When a surface Mo atom (bonded to O and 10 Mo, and to O of the adsorbate; 1.1 Å below the adsorbate-free surface's top heavy atom) beside intact adsorbed acetylacetone (enol) on Mo(110), with half a layer of O in threefold hollows (2×1) (coverage 0.89 per nm²) is calculated with RPBE ΔSCF on r2SCAN+rVV10 geometries (remark: its lab check passed, but had no case like this; at best metastable, as a reacted form is lower), the binding energy of the Mo 3d5/2 photoemission line (zero at the Fermi level, calibrated using one measured line) is 228.20 eV and the ΔE_B(Mo 3d5/2) relative to the substrate line is 0.30 eV. When the stacking fault (4,1) on (0001) in hexagonal SiC (carborundum) [P6_3mc, hexagonal] (polytype 4H (Ramsdell), Zhdanov stacking sequence running towards the Si face) is calculated with r2SCAN meta-GGA, the excess volume per unit fault area, ΔV/A is -0.003 Å and the −eΔφ across the fault, going toward the cation face (φ = electrostatic potential) is -0.067 eV. We ran r2SCAN+rVV10 on the reaction [C4H7O2]* + HfCp(NMe2)3 → NMe2* + [C4H7O2]Hf(C5H5)(NMe2)2 (HfCp(NMe2)3 = (cyclopentadienyl)tris(dimethylamido)hafnium) at a full inhibitor layer of butanoic acid (bound by nPrCOOH + NH2* → C4H7O2* + NH3; 4.3 per nm²) on amorphous Si3N4 with 4.3 NH2 and 4.3 NH per nm² (1.16 nm² cell) (remark: not checked against measurements; from a constrained structure, not a true saddle; its edge-sharing tetrahedra may be unusually reactive; one patch of a glass that a learned potential made; the slab has a lower form) and found that its apparent barrier (transition state vs. separated reactants) is 5.82 eV and its barrier height measured from the adsorbed state is 6.71 eV. When a free-standing 0.45 nm diameter [0001] nanowire of hexagonal Pd2Si (dipalladium silicide) [P-62m, hexagonal] (4 atoms per unit cell, composition Pd2Si2, T = 300 K, transport along the wire axis) is calculated with PBEsol on rescaled r2SCAN geometries (remark: not checked against measurements; partly reconstructed from the ideal cut), the conductance in the ballistic limit (Fermi energy shifted by -0.2 eV) is 0.516 G₀, the conductance in the ballistic limit (Fermi energy shifted by -0.1 eV) is 0.0170 G₀, the conductance in the ballistic limit (Fermi energy shifted by +0.1 eV) is 0.0404 G₀ and the conductance in the ballistic limit (Fermi energy shifted by +0.2 eV) is 1.17 G₀. When the gas-phase dissociation SiMe(OSiH3) → SiMe + SiH3O is calculated with r2SCAN-D4//ωB97X-D3(BJ) (remark: not checked against measurements), the energy required to break the bond at T = 0 K is 5.14 eV. We ran ωB97M-V//ωB97X-D3(BJ) on gaseous ZnMe(NMe2) (name: (dimethylamido)(methyl)zinc) (remark: the ion is at best metastable) and found that its Zn 4s contribution to the orbital occupied by the extra electron at the optimized anion geometry is 40 %, its C 2p contribution to the orbital occupied by the extra electron at the optimized anion geometry is 9 %, its C 2s contribution to the orbital occupied by the extra electron at the optimized anion geometry is 5 %, its share of the attached electron's orbital in the relaxed anion not accounted for by the isolated atoms' occupied shells is 38 % and its RMS radius of the excess-electron orbital in the relaxed anion is 2.5 Å. When non-polar orthorhombic (Pbcn) ZrO2 with In on 6.25% of the cation sites and Ta on 6.25% of the cation sites (stress-free, one quasi-random Zr28In2Ta2O64 cell) is calculated with r2SCAN+rVV10, the effective coordination of In atoms is 5.9, the mean bond length of indium atoms is 2.150 Å, the effective coordination of Zr atoms is 5.7, the mean bond length of zirconium atoms is 2.094 Å, the effective coordination of Ta atoms is 5.7 and the mean bond length of tantalum atoms is 1.984 Å. We ran r2SCAN meta-GGA on the carbon–germanium complex (C_O–Ge_Ga) in beta-gallia [C2/m, monoclinic] (charge +1, on the O site with 3 Ga at 1.84 to 1.94 Å and the Ga site with 4 O at 1.84 to 1.87 Å, atom: C with 1 O at 1.58 Å, 1 Ge at 1.91 Å and 2 Ga at 1.96 to 2.00 Å, part of the defect) and found that its ground-state Bader charge of C is -0.74 e. We ran rev-vdW-DF2//r2SCAN+rVV10 on the reaction Ru(tmm)(CO)3 → Ru(tmm)(CO)2* + CO (Ru(tmm)(CO)3 = tricarbonyl(trimethylenemethane)ruthenium) at a full inhibitor layer of butanethiol (bound by BuSH + OH* → C4H9S* + H2O; 3.0 per nm²) on hydroxylated monoclinic ZrO2(-111) with 4.5 bridging OH nm⁻² (A = 1.33 nm² per cell) (remark: not checked against measurements; a spectator ligand has slipped on or left its metal; the separated products may be too high) and found that its reaction energy from the separated reactants to the separated products is 1.55 eV. When an O vacancy near the interface of amorphous HfO2 on amorphous In2O3 (0.3 Å into the amorphous In2O3 from interface 2, at a site bonded to 2 Hf + 2 In, Fermi level at the VBM of amorphous In2O3, against O2 molecules) is calculated with r2SCAN meta-GGA (remark: one site in one model; the defect moves or rebonds away from this site; not converged with the cell's size; a lower structure may be missing; not checked against measurements), the formation energy of the defect with charge q = +2 is -0.78 eV. We ran r2SCAN + T-matrix and Boltzmann transport on a silicon substitutional on oxygen in alpha-aluminium oxide [R-3c, rhombohedral] (q = +4, Si relaxed into a vacancy–Si_i-like complex, phonon–electron scattering omitted, n_def = 1 × 10^20 cm^-3, directional avg.) (remark: this method missed its lab check on dopants that give free carriers; the defect's scattering is probably a little low) and found that its reduction in lattice thermal conductivity at 300 K is 36 % and its 300 K thermal resistivity rise due to defects is 14 m K/kW. We ran transition-state theory on RPBE//r2SCAN+rVV10 on the etch step (*O)Si(OH)3 + H2O(g) → *OH + Si(OH)4(g) (H2O breaking the last Si-O back bond, with a neighbouring group of the surface as the proton's relay; once the site has reacted with 2 H2O) on amorphous SiO2 surface bearing 4.1 OH per square nanometer (Si site with initial Si-O bond lengths of 1.62, 1.63, 1.63 and 1.63 Å, cleavage of the 1.63 Å bond, 1.45 nm² surface cell) (remark: r2SCAN+rVV10 missed its lab check on barriers; one patch of a glass that a learned potential made; one site of one small amorphous model; the surface is metastable, as it has a lower form) and found that its log10 of the reaction rate per free site in s⁻¹ from the gas phase at 1 Torr and 25 °C is -23.0, its log10 of the reaction rate per free site in s⁻¹ from the gas phase at 1 Torr and 250 °C is -12.9, its log10 of the reaction rate per free site in s⁻¹ from the gas phase at 1 Torr and 600 °C is -7.6, its log10 of the rate constant in s⁻¹ for reaction from the adsorbed state at 25 °C is -17.2, its log10 of the rate constant in s⁻¹ for reaction from the adsorbed state at 250 °C is -5.2 and its log10 of the rate constant in s⁻¹ for reaction from the adsorbed state at 600 °C is 1.1. When vacant O site in amorphous In–Ga–Zn oxide (In:Ga:Zn = 5:1:6) (mean over samples) is calculated with HSE06 hybrid DFT (remark: a learned potential made the glass; not checked against measurements), the E_m (long-range, from the deepest site), q = +2 is 1.28 eV. We ran B2GP-PLYP-D3(BJ)//ωB97X-D3(BJ) on gaseous IrF2Cl⁺ (quartet, cation of: chlorodifluoroiridium) (remark: a ground state's spin is unsure) and found that its E_el(doublet) − E_el(quartet) is 0.05 eV. When a single Ir adatom at an Si-substituted B-type step of Ir(111), with every second edge atom replaced by Si is calculated with r2SCAN+rVV10 (remark: this method missed its lab check on metal adatoms; the adatom is metastable, as it's lower once it enters or rearranges the surface; the program warned about an electronic state; the added element's arrangement is assumed), the adatom binding energy at the foot of the step, relative to the free atom (negative if bound) is -6.905 eV. When a free-standing 0.78 nm thick (001) film of tetragonal MoSi2 (moly disilicide) [I4/mmm, tetragonal] (6-atomic-layer slab, Si-terminated on both sides, unrelaxed spacing of 1.29 Å to the subsurface Mo layer, ordered F adlayer of 9.7 atoms/nm² on the top surface) is calculated with PBEsol on rescaled r2SCAN geometries (remark: this method missed its lab check on elements' work functions), the average work function of the top and bottom surfaces is 5.38 eV.